Benchmark for Li2SiS3 (Cmc21)

Density. Calculations give 1.98 g/cm³ with r2SCAN+rVV10, 1.96 g/cm³ with hybrid DFT (HSE06), 1.96 g/cm³ with r2SCANh, 1.95 g/cm³ with DFT (r2SCAN), 1.92 g/cm³ with DFT (PBE), 1.987 g/cm³ with DFT (PBEsol) and 2.08 g/cm³ with HSE06+D3. Experiment gives 1.97 g/cm³ (equilibrium orthorhombic, calculated from lattice parameters).